DFT results

Crystal, Space group, System, Theory, Result
CoNi3Nb2, "R-3m, #166", under 10 GPa pressure, optB88-vdW, density of states within about 0.2 eV of the Fermi energy 1.582 states/eV per atom
In3TlH4Te4, "P1, #1", -, rVV10, bulk modulus K 12 GPa